1. Co(tmeda)(CH3)Cl adsorbed on Co(0001), tmeda: tetramethylethylenediamine: optB88-vdW//rev-vdW-DF2 (remark: the same calculation in rev-vdW-DF2 missed its lab check; some starts fell apart, so it may be short-lived) ΔE_form, energy zero set by solid Co and CH4, NH3, HCl and H2 gases 4.10 eV
2. wurtzite GaN (space group P63mc), Sc on Ga's site next to a vacancy of Ga, in its lowest form at each charge: hybrid DFT (HSE06) (remark: not checked against measurements) (-1/-2) thermodynamic transition level above the valence band edge 1.84 eV, linear pressure coefficient of ε(-1/-2) − E_VBM 3 meV/GPa, pressure coefficient of the (-1/-2) transition level relative to the conduction band, as depth below the CBM 35 meV/GPa
3. a Ga dangling bond (backed by three N) near the interface of SiO2 on the polar faces of Al0.25Ga0.75N, 0.6 Å into the Al0.25Ga0.75N from interface 1, the metal face, (0001), of Al0.25Ga0.75N against SiO2, total charge 0, reaction: among the atoms of Ga• + H2O, a step that breaks Ga-O and O-H and forms Al-O, Ga-H, Ga-O and Ga-O: r2SCAN+rVV10 (remark: one path at one site in one model; may include a change elsewhere in the stack; the products have a lower arrangement; not checked against measurements) energy of the final state with respect to the neutral dangling bond plus free H2O -0.18 eV
4. the reaction SiH2Cl2* → SiH2Cl* + Cl* on Si-terminated IrSi(011) (axes b < a < c) precovered with 7.6 Si per nm², 1.57 nm² cell: harmonic transition-state theory on RPBE//rev-vdW-DF2 (remark: the surface itself rearranges) log10 k_b (s⁻¹ per site, unit coverages) at 300 °C -1.3
5. bare monoclinic HfO2(-111), I atom (in I3Ti; bonded to Ti, and to Hf of the surface) of reacted TiI4 (split into I3Ti (on Hf and O) and I (on Hf)), coverage 0.76 per nm²: HSE06 ΔSCF on r2SCAN+rVV10 geometries (remark: its lab check passed, but had no case like this; other products may be lower) binding energy E_b of the iodine 3d5/2 level with respect to the vacuum level of the surface without adsorbates (calibrated to one measured line) 624.84 eV
6. clean monoclinic ZrO2(-111) surface, C atom (bonded to H, 2 C and Co; one of 5 alike) of intact adsorbed CoCp(CO)2, adsorption density 0.75 nm⁻²: r2SCAN ΔSCF on r2SCAN+rVV10 geometries (remark: not checked against measurements; less sure, as electrons probably drifted into a level that the hole pulls down) core-level C 1s binding-energy shift (relative to C bonded to H, 2 C and Co in gaseous CoCp(CO)2) -1.32 eV, final-state (screening) part of the C 1s shift (relative to C bonded to H, 2 C and Co in gaseous CoCp(CO)2) -1.15 eV
7. S vacancy plus F close to the interface between amorphous Al2O3 and a MoS2 monolayer, defect depth 1.5 Å from interface 1, host monolayer MoS2: HISS (remark: one site in one model; the same calculation in HSE06 missed its lab check) (+1/0) charge transition level above the VBM of monolayer MoS2 1.10 eV, (0/-1) charge transition level above the VBM of monolayer MoS2 2.08 eV
8. bare Nb(110), reaction H2O → OH* + H* (dissociative adsorption), 1.23 nm² cell: r2SCAN+rVV10 change in activation energy on including ZPE, with the adsorbed state as the initial state -0.15 eV, ZPE contribution to the saddle-point energy relative to the separated reactants -0.08 eV, change in zero-point energy on adsorption, before reaction 0.07 eV, ΔE_ZPE of the product state, referenced to the separated reactants -0.03 eV
9. Si3H8 adsorbed on Co/Si-terminated CoSi(100) precovered with 3.4 CH2CHCH2 per nm², 1.17 nm² cell: rev-vdW-DF2 (remark: this method missed its lab check on clean surfaces; the layer rearranges into a higher form than its reference, and a lower one may exist; it may split as it lands) surface binding energy of the adsorbate, E_b (negative if bound) -1.65 eV
10. amorphous Ga-Zn oxide (Ga:Zn = 1:2), defect-free, quenched sample 6: HSE06 ΔSCF on r2SCAN geometries (remark: such values missed their lab check; a learned potential made the glass) change in the average O 1s − Ga 2p binding energy difference relative to crystalline β-Ga2O3 -0.18 eV, change in the mean O 1s − Zn 2p binding energy difference relative to crystalline ZnO -0.19 eV
11. gaseous MnCp(OH2), name: aqua(cyclopentadienyl)manganese: ωB97M-V//ωB97X-D3(BJ) (remark: not checked against measurements; a ground state's spin is unsure) EA_ad (anion is a loosely bound fragment complex) 0.89 eV
12. aqueous-phase Si–O bond cleavage of Si(NH2)3–OSiH3 (silicon oxynitride cluster) by HF alongside HCl, 3 additional explicit water molecules, 1 M preassociated etchant, associative pathway: LC-ωPBE-D3(BJ)/SMD//B3LYP-D4 (remark: this method missed its lab check; in ωB97M-V/SMD it lies below a neighboring minimum, so is no barrier from that side) Gibbs energy ΔG of transition state 3 (hydrogen transfer step) with respect to infinitely separated reactants at 25 °C -86.5 kJ/mol, Gibbs energy change from the separated reactants to the fifth transition state (Si–O bond rupture) at 25 °C -71.4 kJ/mol